tetragonal Mg2O4Ti, Bi-for-Ti substitution (Bi_{Ti}), 1 in 4 / AM05 (remark: doubtful) / cell spin magnetic moment 0.008 μB / largest single-site spin moment (m_max) 0.001 μB
As5Ga2In4P (C2, no. 5), Ti-for-In substitution (Ti_{In}) (next to 3 As and 1 P), 1 in 12 / PBEsol+SOC (remark: doubtful: the moment doesn't fit the electron count, so bands are partly filled on this k-mesh) / cell spin magnetic moment 0.833 μB / largest single-site spin moment (m_max) 0.643 μB / largest orbital moment magnitude on any atom 0.010 μB
monoclinic GeMnO3, Sb-for-Ge substitution (Sb_{Ge}), 1 in 8 / r2SCAN+rVV10 (remark: not the ground state) / cell spin magnetic moment 39 μB / largest single-site spin moment (m_max) 4.345 μB
Ba2LaRh (P4/nmm), Y substituting for Ba (13-fold site), 1 in 16 / r2SCAN+rVV10 (remark: doubtful) / cell spin magnetic moment 0.061 μB / largest single-site spin moment (m_max) 0.112 μB